We ran r2SCAN on Hg6Zn4Se2TeS7 (space group Pm) and found that its energy of formation is -0.43 eV/atom.